First-principles data

1. a-SiC:H with 42 at.% H (modeled as Si40C44H60), reaction Si-Si + HF → Si-F + H-Si of one molecule with one Si-Si bond, at one 2.4 Å bond picked as typical, with the attacked Si bonded to 1 H, 1 C and 2 Si, and the leaving Si to 3 C and 1 Si at angles of 89°, 111° and 119° to the bond, in the product: r²SCAN+rVV10 (remark: the glass is a bond-switching model) distance between the attacked and leaving Si atoms 3.39 Å, interatomic distance from the attacked Si center to the F of the reacting molecule 1.63 Å, interatomic distance between the reacting molecule's F and the migrating H 2.21 Å, d(Si_leaving–H_transferred) 1.50 Å